the reaction CH3C(CH2)CH2* → tmm* + H* on Ru(0001), tmm: trimethylenemethane / RPBE//rev-vdW-DF2 / forward barrier Ea,fwd, referenced to the adsorbed reactant 0.35 eV
surface reaction BHBr_ads → BH_ads + Br_ads on single-crystal Mo(321) / rev-vdW-DF2 (remark: this method missed its lab check) / forward barrier Ea,fwd, referenced to the adsorbed reactant 0.10 eV
reaction Rh(C2H4)2(Cp)* → Rh(C2H4)(Cp)* + C2H4* on Rh(111) precovered with 1.9 (Cp) per nm², surface cell area 1.57 nm² / RPBE//rev-vdW-DF2 (remark: only an estimate, as no saddle converged; the reactant is unbound in this method, so this means little) / forward barrier Ea,fwd, referenced to the adsorbed reactant 0.93 eV
dissociation of adsorbed CHOH into adsorbed HCO and H on the Al/Co-terminated CoAl(110) surface / r2SCAN+rVV10//rev-vdW-DF2 (remark: the same calculation in rev-vdW-DF2 missed its lab check; the slab's lower magnetic state isn't used) / forward barrier Ea,fwd, referenced to the adsorbed reactant 0.67 eV
CHCHO(a) → HCO(a) + CH(a) on the iridium (111) surface / rev-vdW-DF2 (remark: this method missed its lab check) / forward barrier Ea,fwd, referenced to the adsorbed reactant 0.60 eV
the reaction Mo(CO)* → Mo* + CO* on Si-terminated tetragonal MoSi2(112) / RPBE//rev-vdW-DF2 / forward barrier Ea,fwd, referenced to the adsorbed reactant 1.35 eV
SiHCl* → SiH* + Cl* on C49 TiSi₂(021) (Si-terminated, a < c < b setting) / RPBE//rev-vdW-DF2 / forward barrier Ea,fwd, referenced to the adsorbed reactant 0.32 eV
elementary step N2H4* + * → NH2NH* + H* on Cu(111) / rev-vdW-DF2 (remark: this method missed its lab check) / forward barrier Ea,fwd, referenced to the adsorbed reactant 1.27 eV / apparent activation energy relative to the gas-phase reactant 0.47 eV
the reaction AlH(CH3)2I* → Al(CH3)2I* + H* on Al-terminated Al3Ti(110) / r2SCAN+rVV10//rev-vdW-DF2 (remark: the same calculation in rev-vdW-DF2 missed its lab check; a bond is so stretched that an adsorbate may be little more than its pieces; the top lies below the separated reactants or products) / forward barrier Ea,fwd, referenced to the adsorbed reactant 0.07 eV
the reaction Ni(dmap)* → Ni(CH3N(CH3)CH2C(CH3)O)* + H* on Si-terminated NiSi2(111), dmap: 1-dimethylamino-2-propoxide / optB88-vdW//rev-vdW-DF2 (remark: the same calculation in rev-vdW-DF2 missed its lab check; the barrier may be too low, as DFT didn't follow the whole path) / forward barrier Ea,fwd, referenced to the adsorbed reactant 1.50 eV
ring-opening of surface-bound cyclo[CCCH₂CCCHCHCH] into CH₂CCCHCHCHCC* on the aluminum/iridium-terminated (110) facet of IrAl / r2SCAN+rVV10//rev-vdW-DF2 (remark: the same calculation in rev-vdW-DF2 missed its lab check; the barrier may be too low, as DFT didn't follow the whole path) / forward barrier Ea,fwd, referenced to the adsorbed reactant 1.15 eV
surface reaction CCO_ads → C2_ads + O_ads on single-crystal Ni(111) / rev-vdW-DF2 (remark: this method missed its lab check) / forward barrier Ea,fwd, referenced to the adsorbed reactant 2.30 eV